We ran r2SCAN with HSE06 band edges on a F atom occupying an O lattice site (FO) in Li2Pt(IO3)6 [#143] (site 3d at 0.22 0.12 0.22, in equilibrium with the phases into which the crystal would decompose) (remark: further charges may be stable) and found that its formation energy (E_F = E_g/2) is 0.81 eV.
We ran r²SCAN on the (0001) surface of NiAs-type IrSn [P63/mmc] (ending in Sn over Ir and, on the other side, ending in Ir over Sn) and found that its average surface energy is 2.10 J/m2 and its mean tensile surface stress averaged over in-plane directions is -1.3 N/m.
When a S vacancy (VS) in ordered SrSe0.75S0.25 [#166] is calculated with r2SCAN+rVV10 with HSE06 band edges (remark: further charges may be stable), the number of singly occupied orbitals in the +2 charge state is 0.00, the number of singly occupied orbitals in the +1 charge state is 1 and the number of singly occupied orbitals in the 0 charge state is 0.00.
When the Hf-Sn pair (HfIn–SnIn) in IGZO (InGaZnO4) [#10] (an ordered alloy) is calculated with HSE06 (remark: shallow levels aren't counted), the energetically favoured charge state throughout the gap is 2 e.
We ran r²SCAN on ordered Hf0.5Ti0.5N (100) [#123] (terminated by half a layer of HfN, with TiN beneath) and found that its vacuum work function is 2.22 eV.
When Cs3(B12H12)Br (10-11) [#166] (terminated by half a layer of Cs2Br, with H beneath, from the bulk band edges) is calculated with r²SCAN, the ionization energy is 5.64 eV.
When a random mixed crystal of Fe0.25Sn0.75Pt3 [#221] is calculated with r²SCAN, the formation enthalpy is -0.36 eV per atom.
We ran r2SCAN with HSE06 band edges on a N atom occupying a S lattice site (NS) in kesterite-type CZTS and found that its number of singly occupied orbitals in the 0 charge state is 1 and its number of singly occupied orbitals in the -1 charge state is 0.00.
We ran HSE06 on the (10-1) face of antimony selenide (Sb2Se3) [#11] (Se-terminated, with SbSe2 beneath, from the bulk band edges) and found that its electron affinity (EA) is 4.34 eV. Experiment gives Sb2Se3 (Pnma) an electron affinity of 4.15 eV.
We ran r²SCAN on the (11-21) surface of NdAuIn [P-62m] (ending in half a plane of AuIn over Nd and, on the other side, ending in half a plane of AuIn over 2 Au) and found that its average surface energy is 1.09 J/m2 and its mean tensile surface stress averaged over in-plane directions is 1.0 N/m.
When the Mg-Mg pair (MgHf–MgHf) in ordered Hf0.5Zr0.5O2 [#7] (an ordered alloy) is calculated with r²SCAN (remark: Mg_Hf–Mg_Hf(-4) can rearrange into a lower defect; Mg_Hf–Mg_Hf(-4) may not be converged), the metastable (−3/−4) thermodynamic transition level above the valence band edge is 0.98 eV.
When neptunyl fluoride (NpO2F2) [#166] is calculated with HSE06, the computed monolayer bandgap E_g is 3.60 eV.
When a S atom occupying a P lattice site (SP) in Cd2GeP4 [#62] (site 4c at 0.1 0.25 0.96) is calculated with DD-RSH-CAM, the (+1/0) thermodynamic transition level above the valence band edge is 1.24 eV and the donor ionization energy (+1/0) is 0.02 eV.
We ran DD-RSH-CAM on a Si atom occupying a Ga lattice site (SiGa) in Bi3Ga5O12 [#230] (site 24d at 0.38 0 0.25) (remark: further charges may be stable) and found that its (+1/0) thermodynamic transition level above the valence band edge is 4.56 eV and its donor ionization energy (+1/0) is 0.59 eV.
When rhombohedral holmium oxyfluoride (0001) (F-terminated, with Ho beneath) is calculated with r²SCAN, the vertical relaxation of surface fluorine (negative towards the centre of the slab) is 0.00 Å.
We ran r²SCAN on Rh3ZnIn3 (01-12) [#166] (terminated by half a layer of Rh2In2, with RhZnIn beneath) and found that its specific surface energy is 1.32 J/m2.
When a Sb self-interstitial (Sb_i) in GeSb4S7 [#11] is calculated with r2SCAN+rVV10 with HSE06 band edges (remark: further charges may be stable), the (+3/−1) thermodynamic transition level above the valence band edge is 1.12 eV, the (+3/−1) thermodynamic transition level below the conduction band edge is 0.51 eV, the (−1/−2) thermodynamic transition level above the valence band edge is 1.49 eV and the (−1/−2) thermodynamic transition level below the conduction band edge is 0.14 eV.
When the (010) face of silver thiocyanate (AgSCN) [#15] (S-terminated, with C beneath, from the bulk band edges) is calculated with HSE06, the electron affinity (EA) is 3.14 eV.
We ran RPA+ on r2SCAN's orbitals on As interstitial migration in zinc selenide (ZnSe) (singly negative) (remark: In r2SCAN, at the highest saddle, a mostly filled level lies 0.18 eV above the host's conduction edge, so with that method's gap the defect may not hold this charge there; this method missed its lab check) and found that its 3D migration barrier is 0.76 eV.
When Ba4GeSiS8 (110) [#26] (terminated by 2 Ba, with S beneath, from the bulk band edges) is calculated with r2SCAN+rVV10, the ionization energy is 4.94 eV.
We ran r2SCAN+rVV10 on the (001) surface of Bi4Sb3Te [Pm] (ending in Bi over SbTe) and found that its vacuum work function is 4.04 eV.
We ran r2SCAN+rVV10 on CaGe3Se4 [#6] and found that its nearest-neighbour Ge–Se distance is 2.58 Å and its nearest-neighbour Ca–Se distance is 2.88 Å.
When a Bi vacancy (VBi) in BiInTe2 [#160] is calculated with HSE06 (remark: further charges may be stable; The perfect crystal gains by a distortion that a defect or a carrier set off in another calculation, so it is probably unstable at 0 K, and these numbers are for the undistorted form), the acceptor ionization energy (0/−1) is 0.00 eV, the (0/−1) thermodynamic transition level below the conduction band edge is 0.15 eV, the (−1/−2) thermodynamic transition level above the valence band edge is 0.00 eV, the (−1/−2) thermodynamic transition level below the conduction band edge is 0.15 eV, the (−2/−3) thermodynamic transition level above the valence band edge is 0.00 eV and the (−2/−3) thermodynamic transition level below the conduction band edge is 0.15 eV.
We ran r²SCAN on CsCl-type ZrIr (100) (terminated by half a layer of Ir, with Zr beneath) and found that its specific surface energy is 1.86 J/m2.